Q: What does HSE06 ΔSCF on r2SCAN+rVV10 geometries give for a surface Ga atom (bonded to 4 O, and to Cl of the adsorbate; 2.3 Å below the adsorbate-free surface's top heavy atom) beside the adsorbed product of the step O-H* + O-ZrCl3* → (O)2ZrCl2* + HCl (earlier: ZrCl4 binds at O-H and loses Cl as HCl) on amorphous InGaZnO4 with a surface OH density of 6.9 nm⁻² (coverage = 0.86/nm2) (remark: its lab check passed, but had no case like this; one small patch, and a learned potential made the glass; the surface is metastable, as it has a lower form; the product may have lower forms)?
A: The Ga 2p3/2 CLS relative to the substrate component is 0.41 eV.